First-principles data

Task: estimate the r2SCAN+rVV10 result for H$_{2}$ on clean GaN(10$\bar{1}$0) (coverage 1.01 per nm², reacted: split into H (on N) and H (on Ga), 1 H-H bond opened) (remark: not checked against measurements; other products may be lower).
Answer: reactive adsorption energy from the gas (negative if exothermic) -1.45 eV